Computed values

According to HSE06, tungsten at the niobium position in orthorhombic NbO8TiV2 in Cmm2 (on 1 of 4 sublattice sites) has a substitutional energy of 1.67 eV. According to LDA, platinum at the copper position (next to 4 Al, 1 Cu and 3 Ni) in rhombohedral Al2Cu3Ni3 in R3m (on 1 of 12 sublattice sites) (remark: doubtful: it includes the strain energy of another functional's geometry) has a substitutional energy of -0.81 eV. At the LDA level, strontium at the magnesium position (4-fold site) in trigonal Mg3Nb6O11 in P-3m1 (on 1 of 6 sublattice sites) (remark: doubtful: it includes the strain energy of another functional's geometry) shows a substitutional energy of 0.47 eV. At the PBEsol level, Ni substituting for Ag in LaAgCdP2 in P3m1 (1 in 9) shows a substitutional energy of 0.21 eV.